Mg3MnAl9Si5 in P-62m
functional: PBE
a: 6.674 Å
c: 7.859 Å

Mg2Zn2S3Se in P3m1, -0.8% (0001) biaxial strain
functional: PBEsol
a: 3.912 Å
c: 12.95 Å
volumetric mass density: 3.430 g cm⁻³
⟨dNN⟩: 2.379 Å
minimum first-shell distance around S: 2.315 Å
longest S bond length in the first coordination shell: 2.455 Å

BaTiNi2Sb2 in R3m
functional: PBEsol
a: 4.260 Å
c: 25.15 Å
volumetric mass density: 6.883 g cm⁻³
⟨dNN⟩: 2.551 Å
minimum first-shell distance around Ni: 2.255 Å
longest Ni bond length in the first coordination shell: 2.606 Å

Fe2PtPd in I4/mmm
functional: PBEsol
a: 3.790 Å
c: 7.399 Å
volumetric mass density: 12.91 g cm⁻³
⟨dNN⟩: 2.648 Å